Computed values

compound  space group  functional  ΔH_f [eV per atom]  expt.
tetragonal zirconium germanate  I4_1/a  PBE0  -2.68  -
orthorhombic mercuric sulfate  Pmn2_1  r²SCANh  -1.15  formation enthalpy = -166.6 kcal/mol (291 K)